Calculated properties

When the [1-10] symmetric tilt boundary Σ11(332) in BCC tantalum is calculated with r2SCAN (remark: not checked against measurements), the W_sep is 4.55 J/m2.
We ran optB88-vdW//rev-vdW-DF2 on a (110)-oriented surface of ScSi (scandium monosilicide) (Cmcm) (outer planes as cut: Si/Si/Sc/Sc at depths of 0.0/0.6/1.6/2.7 Å, axes: 4.0 × 9.9 × 3.7 Å) (remark: not checked against measurements) and found that its work function Φ is 5.1 eV.